DFT results

DD-PBE0 on HSE06 geometries gives Sn at the Ga position next to Fe at the Ga position in monoclinic Ga₂O₃ (charge state +1, total spin 5/2, Ga sites with CN = 6 (avg. Ga–O 2.00 Å) and CN = 6 (avg. 2.00 Å), point group ≈ C1) a total spin population on the Fe atoms of 4.32 electrons, a total spin population on the Ga atoms of 0.03 electrons, a total spin population on the O atoms of 0.65 electrons and a total spin population on the Sn atoms of 0.00 electrons.